Computed values

Compound	System	Theory	Remark	¹⁷O C_Q [MHz]
amorphous InGaZnO4	O atom (bonded to 3 In; 3.29 Å from the defect) at an O vacancy holding one H (charge -1; as H on metal; the missing O was bonded to 3 In and 1 Zn; nearest metals Zn at 1.6 Å, In at 2.0 Å, In at 2.3 Å, In at 2.5 Å and Ga at 3.6 Å)	HSE06 on r²SCAN geometries	such values missed their lab check; a learned potential made the glass; metals trap two of the electrons, and in HSE06 such forms are almost never as stable as charge +1	5.07